DFT-r2SCAN predicts that ordered ZnSe0.8S0.2 in I-4 (temperature: 900, carriers: holes, doping: 19) has an AMSET hole mobility along the second-best axis at 900 K of 7 cm²/(V s), a relative contribution of polar optical phonons to hole scattering in the pure crystal at 900 K of 95 %, a polar optical phonon scattering rate of holes in the pure crystal at 900 K of 254.2 per ps, a hole drift mobility μ computed using AMSET at a carrier density of 10¹⁹ cm⁻³ and 900 K of 7 cm²/(V s), a hole conductivity σ_p from AMSET (10¹⁹ holes/cm³, 900 K) of 11 S/cm and an AMSET best-axis power factor S²σ at optimal hole doping at 900 K of 15.9 μW/(cm K²).